First-principles data

When LiCaCoH6 [F-43m] is calculated with PET-OMat-S+D3(BJ) (machine-learned potential), the mean atomic volume is 8.2 Å³ per atom.